Calculated properties

Calculations on rhombohedral Ba12IrPd6 (space group R-3, rhombohedral) with r²SCAN yield a mean Bader charge (Ba) of 1.02 e, a mean Bader charge (Ir) of -2.01 e and a mean Bader charge (Pd) of -1.70 e.